First-principles data

PBEsol gives monoclinic TiMoN2 (space group C2/m, monoclinic) (+1.6% biaxial strain in (100), no Poisson relaxation) a DOS within ~0.4 eV of E_F of 0.369 states/eV per atom, a strain energy E_s of 12.60 meV/atom and an average of the two in-plane principal stresses (tension taken as positive) of 12.69 GPa.
PET-OMAD-S (machine-learned potential) predicts that monoclinic Pb2SiC (space group Cm, monoclinic) has an atomic volume of 21.3 A^3/atom.